DFT results

GLLB-SC run on hexagonal BP (P-6m2, no. 187) finished: electron band mass = 0.36 m0; vs lab value: BP (zincblende, F-43m): electron mass = 0.67 m_e (300 K)
revPBE run on trigonal La3YO6 (P3m1, no. 156), uniaxial [1-100] strain of -3%, laterally clamped finished: electron band mass = 1.58 m0
DFT (PBEsol) run on monoclinic Sn3SiO8 (P2, no. 3), under uniaxial strain of +2% in the [100] direction finished: electron band mass = 0.21 m0
vdW-DF-cx run on tetragonal PbTiO3 (P4mm, no. 99), (110) biaxial strain, ε = -2.4% (remark: doubtful) finished: electron band mass = 0.86 m0
revPBE+D3 run on orthorhombic Cd3HgSTe3 (Ima2, no. 46) finished: electron band mass = 0.07 m0
TASK run on NaInTe2 (I4/mcm), at 1 GPa finished: electron band mass = 0.26 m0
GFN1-xTB (tight binding) run on W2Mo2S7Se (Pm), -1.5% biaxial strain in the (001) plane, other dimensions held (remark: doubtful) finished: electron band mass = 1.14 m0
DFT (PBE) run on HfZrS4, sheet, +2% uniaxial strain in its plane, at right angles to a shortest lattice vector (remark: doubtful) finished: electron band mass = 0.46 m0
r2SCAN meta-GGA run on tetragonal KPb2Br5 (I4/mcm, no. 140) (remark: doubtful) finished: electron band mass = 0.49 m0
MS2 run on In2GaAlN4 (P3m1), -1% biaxial strain in the (0001) plane finished: electron band mass = 0.09 m0
DFT (PBEsol) run on hexagonal Al5C3N (P6_3/mmc, no. 194), uniaxial [0001] strain of +2%, laterally clamped finished: electron band mass = 0.35 m0
DFT-LDA run on orthorhombic SnGeO4 (Pmn2_1, no. 31) finished: electron band mass = 0.20 m0
DFT (PBEsol) run on B5NP4 (Cm), -3% uniaxial strain along [010] finished: electron band mass = 0.39 m0
WC run on BiAlO3 (R3m) finished: electron band mass = 1.32 m0
TPSS run on tetragonal MgZnO2 (P4/mmm, no. 123), under uniaxial strain of +2% in the [100] direction finished: electron band mass = 0.26 m0
DFT (PBEsol) run on orthorhombic In6P5As (C222, no. 21), (001) biaxial strain, ε = +1.2% (remark: doubtful: the gap is so narrow that the bands may be inverted) finished: electron band mass = 0.03 m0
DFT (PBEsol) run on LaYH6O6 (P-6), +2.4% biaxial strain in the (0001) plane finished: electron band mass = 0.55 m0
r²SCAN+rVV10 run on monoclinic Ga3SeS2 (C2/m, no. 12), (010) biaxial strain, ε = +1.6% finished: electron band mass = 0.19 m0
revPBE run on rhombohedral InGaAl2O6 (R3, no. 146) finished: electron band mass = 0.32 m0
DFT (PBEsol) run on trigonal ScCuO2 (P3m1, no. 156) finished: electron band mass = 0.47 m0
SCAN run on trigonal Li2ZrF6 (remark: doubtful) finished: electron band mass = 4.49 m0
DFT (PBEsol) run on rhombohedral YAlGa2N4 (R3m, no. 160), lattice fixed to that of YScGa2N4 finished: electron band mass = 0.29 m0
DFT (PBE) run on tetragonal Pb2ZrTiO6 (P4/mmm, no. 123) (remark: doubtful) finished: electron band mass = 0.80 m0
DFT-LDA run on ZrSn3S8, two-dimensional structure, uniaxial strain εyy = -1.5%, y in-plane and ⊥ shortest lattice vector (remark: doubtful: the differences between the cells may be largely numerical noise or rounding) finished: electron band mass = 0.35 m0